First-principles data

[r²SCAN shifted to the HSE06 gap] Eu1 Li2 O4 Si1 (I-42m): photon energy hν at the 1 per micron onset of direct absorption = 3.57 eV, calculated absorption onset energy minus bandgap = 0.48 eV, photon energy hν at the 10 per micron onset of direct absorption = 3.82 eV, direct contribution to the absorption coefficient at 589 nm = 0.00 per μm, limiting efficiency of a 0.5-micrometre-thick solar cell based on the direct absorption spectrum = 1.2 %
[r²SCAN shifted to the HSE06 gap] F4 Pu1 Tl1 (P4/mmm): photon energy hν at the 1 per micron onset of direct absorption = 3.35 eV, calculated absorption onset energy minus bandgap = 0.62 eV, photon energy hν at the 10 per micron onset of direct absorption = 6.17 eV, direct contribution to the absorption coefficient at 589 nm = 0.00 per μm, limiting efficiency of a 0.5-micrometre-thick solar cell based on the direct absorption spectrum = 2.2 %
[r²SCAN+rVV10 shifted to the HSE06 gap] Br6 Cd1 Li1 Y1 (P-31c): photon energy hν at the 1 per micron onset of direct absorption = 4.66 eV, calculated absorption onset energy minus bandgap = 0.17 eV, photon energy hν at the 10 per micron onset of direct absorption = 4.87 eV, direct contribution to the absorption coefficient at 589 nm = 0.00 per μm, limiting efficiency of a 0.5-micrometre-thick solar cell based on the direct absorption spectrum = 0.0 %
[r²SCAN+rVV10 shifted to the HSE06 gap] C6H20N2S6 (P2/c): photon energy hν at the 1 per micron onset of direct absorption = 2.88 eV, calculated absorption onset energy minus bandgap = 0.02 eV, photon energy hν at the 10 per micron onset of direct absorption = 3.05 eV, direct contribution to the absorption coefficient at 589 nm = 0.00 per μm, limiting efficiency of a 0.5-micrometre-thick solar cell based on the direct absorption spectrum = 5.9 %
[r²SCAN+rVV10 shifted to the HSE06 gap] KS3 (P21/c): photon energy hν at the 1 per micron onset of direct absorption = 2.77 eV, calculated absorption onset energy minus bandgap = 0.21 eV, photon energy hν at the 10 per micron onset of direct absorption = 2.88 eV, direct contribution to the absorption coefficient at 589 nm = 0.00 per μm, limiting efficiency of a 0.5-micrometre-thick solar cell based on the direct absorption spectrum = 7.0 %
[r²SCAN+U+rVV10 shifted to the HSE06 gap] Cl5 Fe1 Mn1 Tl1 (P-1): photon energy hν at the 1 per micron onset of direct absorption = 3.73 eV, calculated absorption onset energy minus bandgap = 0.25 eV, photon energy hν at the 10 per micron onset of direct absorption = 5.28 eV, direct contribution to the absorption coefficient at 589 nm = 0.00 per μm, limiting efficiency of a 0.5-micrometre-thick solar cell based on the direct absorption spectrum = 0.5 %
[r²SCAN shifted to the HSE06 gap] Rb2CaV2O7 (P21/c): photon energy hν at the 1 per micron onset of direct absorption = 5.26 eV, calculated absorption onset energy minus bandgap = 0.11 eV, photon energy hν at the 10 per micron onset of direct absorption = 5.40 eV, direct contribution to the absorption coefficient at 589 nm = 0.00 per μm, limiting efficiency of a 0.5-micrometre-thick solar cell based on the direct absorption spectrum = 0.0 %
[r²SCAN shifted to the HSE06 gap] LaBN2 (R-3c): photon energy hν at the 1 per micron onset of direct absorption = 3.34 eV, calculated absorption onset energy minus bandgap = 0.25 eV, photon energy hν at the 10 per micron onset of direct absorption = 4.10 eV, direct contribution to the absorption coefficient at 589 nm = 0.00 per μm, limiting efficiency of a 0.5-micrometre-thick solar cell based on the direct absorption spectrum = 1.9 %
[r²SCAN+rVV10 shifted to the HSE06 gap] Cl6 Cs1 Na1 Zr1 (P-31c): photon energy hν at the 1 per micron onset of direct absorption = 5.23 eV, calculated absorption onset energy minus bandgap = 0.03 eV, photon energy hν at the 10 per micron onset of direct absorption = 5.37 eV, direct contribution to the absorption coefficient at 589 nm = 0.00 per μm, limiting efficiency of a 0.5-micrometre-thick solar cell based on the direct absorption spectrum = 0.0 %
[r²SCAN+U shifted to the HSE06 gap] VPO4 (Cc): photon energy hν at the 1 per micron onset of direct absorption = 3.72 eV, calculated absorption onset energy minus bandgap = 0.15 eV, photon energy hν at the 10 per micron onset of direct absorption = 4.20 eV, direct contribution to the absorption coefficient at 589 nm = 0.00 per μm, limiting efficiency of a 0.5-micrometre-thick solar cell based on the direct absorption spectrum = 0.6 %
[r²SCAN shifted to the HSE06 gap] Ba1 F5 Lu1 (C2/c): photon energy hν at the 1 per micron onset of direct absorption = 9.77 eV, calculated absorption onset energy minus bandgap = 0.28 eV, photon energy hν at the 10 per micron onset of direct absorption = 10.11 eV, direct contribution to the absorption coefficient at 589 nm = 0.00 per μm, limiting efficiency of a 0.5-micrometre-thick solar cell based on the direct absorption spectrum = 0.0 %
[r²SCAN shifted to the HSE06 gap] strontium gallium sulfide (Fddd): photon energy hν at the 1 per micron onset of direct absorption = 4.42 eV, calculated absorption onset energy minus bandgap = 0.43 eV, photon energy hν at the 10 per micron onset of direct absorption = 4.72 eV, direct contribution to the absorption coefficient at 589 nm = 0.00 per μm, limiting efficiency of a 0.5-micrometre-thick solar cell based on the direct absorption spectrum = 0.0 %
[r²SCAN+rVV10 shifted to the HSE06 gap] C13H17FO3S (P2_1): photon energy hν at the 1 per micron onset of direct absorption = 5.20 eV, calculated absorption onset energy minus bandgap = 0.12 eV, photon energy hν at the 10 per micron onset of direct absorption = 5.22 eV, direct contribution to the absorption coefficient at 589 nm = 0.00 per μm, limiting efficiency of a 0.5-micrometre-thick solar cell based on the direct absorption spectrum = 0.0 %
[r²SCAN shifted to the HSE06 gap] Cs1 F5 O4 U2 (Cmcm): photon energy hν at the 1 per micron onset of direct absorption = 5.23 eV, calculated absorption onset energy minus bandgap = 0.25 eV, photon energy hν at the 10 per micron onset of direct absorption = 6.24 eV, direct contribution to the absorption coefficient at 589 nm = 0.00 per μm, limiting efficiency of a 0.5-micrometre-thick solar cell based on the direct absorption spectrum = 0.0 %
[r²SCAN+rVV10 shifted to the HSE06 gap] C10H12Cl2N2Si (C2/c): photon energy hν at the 1 per micron onset of direct absorption = 4.60 eV, calculated absorption onset energy minus bandgap = 0.02 eV, photon energy hν at the 10 per micron onset of direct absorption = 5.20 eV, direct contribution to the absorption coefficient at 589 nm = 0.00 per μm, limiting efficiency of a 0.5-micrometre-thick solar cell based on the direct absorption spectrum = 0.0 %
[r²SCAN shifted to the HSE06 gap] Na2 O4 Pd1 Pt1 (P2/m): photon energy hν at the 1 per micron onset of direct absorption = 3.30 eV, calculated absorption onset energy minus bandgap = 0.54 eV, photon energy hν at the 10 per micron onset of direct absorption = 3.44 eV, direct contribution to the absorption coefficient at 589 nm = 0.00 per μm, limiting efficiency of a 0.5-micrometre-thick solar cell based on the direct absorption spectrum = 2.2 %
[r²SCAN+U+rVV10 shifted to the HSE06 gap] Ba1 Br8 Mn1 Sn2 (P-1): photon energy hν at the 1 per micron onset of direct absorption = 3.83 eV, calculated absorption onset energy minus bandgap = 0.16 eV, photon energy hν at the 10 per micron onset of direct absorption = 3.97 eV, direct contribution to the absorption coefficient at 589 nm = 0.00 per μm, limiting efficiency of a 0.5-micrometre-thick solar cell based on the direct absorption spectrum = 0.2 %
[r²SCAN shifted to the HSE06 gap] BiGaO3 (P4mm): photon energy hν at the 1 per micron onset of direct absorption = 3.83 eV, calculated absorption onset energy minus bandgap = 0.88 eV, photon energy hν at the 10 per micron onset of direct absorption = 4.50 eV, direct contribution to the absorption coefficient at 589 nm = 0.00 per μm, limiting efficiency of a 0.5-micrometre-thick solar cell based on the direct absorption spectrum = 0.1 %
[r²SCAN+rVV10 shifted to the HSE06 gap] phosphorus(III) oxide (P2_1/c): photon energy hν at the 1 per micron onset of direct absorption = 4.91 eV, calculated absorption onset energy minus bandgap = 0.15 eV, photon energy hν at the 10 per micron onset of direct absorption = 5.14 eV, direct contribution to the absorption coefficient at 589 nm = 0.00 per μm, limiting efficiency of a 0.5-micrometre-thick solar cell based on the direct absorption spectrum = 0.0 %
[r²SCAN+U shifted to the HSE06 gap] Co1 Na3 O3 (P-1): photon energy hν at the 1 per micron onset of direct absorption = 3.65 eV, calculated absorption onset energy minus bandgap = 0.15 eV, photon energy hν at the 10 per micron onset of direct absorption = 3.85 eV, direct contribution to the absorption coefficient at 589 nm = 0.00 per μm, limiting efficiency of a 0.5-micrometre-thick solar cell based on the direct absorption spectrum = 0.8 %
[r²SCAN shifted to the HSE06 gap] BaWO2F4 (P2/c): photon energy hν at the 1 per micron onset of direct absorption = 6.05 eV, calculated absorption onset energy minus bandgap = 0.18 eV, photon energy hν at the 10 per micron onset of direct absorption = 6.88 eV, direct contribution to the absorption coefficient at 589 nm = 0.00 per μm, limiting efficiency of a 0.5-micrometre-thick solar cell based on the direct absorption spectrum = 0.0 %
[r²SCAN shifted to the HSE06 gap] olivine-type magnesium thioaluminate: photon energy hν at the 1 per micron onset of direct absorption = 4.60 eV, calculated absorption onset energy minus bandgap = 0.54 eV, photon energy hν at the 10 per micron onset of direct absorption = 5.17 eV, direct contribution to the absorption coefficient at 589 nm = 0.00 per μm, limiting efficiency of a 0.5-micrometre-thick solar cell based on the direct absorption spectrum = 0.0 %
[r²SCAN shifted to the HSE06 gap] double perovskite LiLa2NbO6: photon energy hν at the 1 per micron onset of direct absorption = 5.21 eV, calculated absorption onset energy minus bandgap = 0.13 eV, photon energy hν at the 10 per micron onset of direct absorption = 5.40 eV, direct contribution to the absorption coefficient at 589 nm = 0.00 per μm, limiting efficiency of a 0.5-micrometre-thick solar cell based on the direct absorption spectrum = 0.0 %
[r²SCAN shifted to the HSE06 gap] La3 O7 Ta1 (Cmmm): photon energy hν at the 1 per micron onset of direct absorption = 5.40 eV, calculated absorption onset energy minus bandgap = 0.29 eV, photon energy hν at the 10 per micron onset of direct absorption = 5.64 eV, direct contribution to the absorption coefficient at 589 nm = 0.00 per μm, limiting efficiency of a 0.5-micrometre-thick solar cell based on the direct absorption spectrum = 0.0 %
[r²SCAN shifted to the HSE06 gap] H1 Na2 O5 P1 Zn1 (P2_1/c): photon energy hν at the 1 per micron onset of direct absorption = 5.96 eV, calculated absorption onset energy minus bandgap = 0.34 eV, photon energy hν at the 10 per micron onset of direct absorption = 6.97 eV, direct contribution to the absorption coefficient at 589 nm = 0.00 per μm, limiting efficiency of a 0.5-micrometre-thick solar cell based on the direct absorption spectrum = 0.0 %
[r²SCAN shifted to the HSE06 gap] As8 O18 Zr1 (C2/c): photon energy hν at the 1 per micron onset of direct absorption = 5.19 eV, calculated absorption onset energy minus bandgap = 0.27 eV, photon energy hν at the 10 per micron onset of direct absorption = 5.64 eV, direct contribution to the absorption coefficient at 589 nm = 0.00 per μm, limiting efficiency of a 0.5-micrometre-thick solar cell based on the direct absorption spectrum = 0.0 %
[r²SCAN+U shifted to the HSE06 gap] F8 K1 Mg2 Mo1 (C2/m): photon energy hν at the 1 per micron onset of direct absorption = 7.71 eV, calculated absorption onset energy minus bandgap = 3.30 eV, photon energy hν at the 10 per micron onset of direct absorption = 8.23 eV, direct contribution to the absorption coefficient at 589 nm = 0.00 per μm, limiting efficiency of a 0.5-micrometre-thick solar cell based on the direct absorption spectrum = 0.0 %
[r²SCAN shifted to the HSE06 gap] Dy1 Li3 S6 Tb2 (C2/m) (remark: 4f levels left out): photon energy hν at the 1 per micron onset of direct absorption = 3.81 eV, calculated absorption onset energy minus bandgap = 1.00 eV, photon energy hν at the 10 per micron onset of direct absorption = 3.88 eV, direct contribution to the absorption coefficient at 589 nm = 0.00 per μm, limiting efficiency of a 0.5-micrometre-thick solar cell based on the direct absorption spectrum = 0.2 %
[r²SCAN+rVV10 shifted to the HSE06 gap] C12H24MgO2 (P-1): photon energy hν at the 1 per micron onset of direct absorption = 4.73 eV, calculated absorption onset energy minus bandgap = 0.05 eV, photon energy hν at the 10 per micron onset of direct absorption = 6.21 eV, direct contribution to the absorption coefficient at 589 nm = 0.00 per μm, limiting efficiency of a 0.5-micrometre-thick solar cell based on the direct absorption spectrum = 0.0 %
[r²SCAN shifted to the HSE06 gap] Ag1 O8 Sc1 Se2 (C2/m): photon energy hν at the 1 per micron onset of direct absorption = 4.35 eV, calculated absorption onset energy minus bandgap = 0.38 eV, photon energy hν at the 10 per micron onset of direct absorption = 5.32 eV, direct contribution to the absorption coefficient at 589 nm = 0.00 per μm, limiting efficiency of a 0.5-micrometre-thick solar cell based on the direct absorption spectrum = 0.0 %
[r²SCAN shifted to the HSE06 gap] Cd1 O6 Pa1 Pu1 (P4_2nm): photon energy hν at the 1 per micron onset of direct absorption = 3.17 eV, calculated absorption onset energy minus bandgap = 0.19 eV, photon energy hν at the 10 per micron onset of direct absorption = 4.46 eV, direct contribution to the absorption coefficient at 589 nm = 0.00 per μm, limiting efficiency of a 0.5-micrometre-thick solar cell based on the direct absorption spectrum = 2.6 %
[r²SCAN shifted to the HSE06 gap] EuP5O14 (P21/c): photon energy hν at the 1 per micron onset of direct absorption = 3.47 eV, calculated absorption onset energy minus bandgap = 0.03 eV, photon energy hν at the 10 per micron onset of direct absorption = 9.83 eV, direct contribution to the absorption coefficient at 589 nm = 0.00 per μm, limiting efficiency of a 0.5-micrometre-thick solar cell based on the direct absorption spectrum = 1.3 %